First-principles data

Mg5Al(OH)13·4H2O (P1)
functional: hybrid DFT (HSE06)
calculated least direct gap: 4.96 eV
calculated band gap with spin-orbit coupling: 4.96 eV

Ba2NpTiO6 (Fm-3m)
functional: r2SCAN+U
calculated least direct gap: 1.96 eV
calculated band gap with spin-orbit coupling: 1.77 eV

Sr2MnS2F2 (P-4m2)
functional: hybrid DFT (HSE06)
calculated least direct gap: 3.98 eV

LuBiO3 (R-3)
functional: hybrid DFT (HSE06)
calculated least direct gap: 3.70 eV
calculated band gap with spin-orbit coupling: 3.45 eV
calculated least direct gap with spin-orbit coupling: 3.45 eV